SrNb2S4 in Pbcm, No. 57 | r2SCAN shifted to the HSE06 gap | long-wavelength limit of the optical refractive index n∞: 3.20 | electronic contribution to the dielectric constant: 10.3 | refractive index at 589 nm: 4.65 | birefringence in the long-wavelength limit: 0.698 | refractive-index anisotropy at 589 nm: 2.058 | absorption threshold for vertical transitions at α = 1 μm⁻¹: 1.77 eV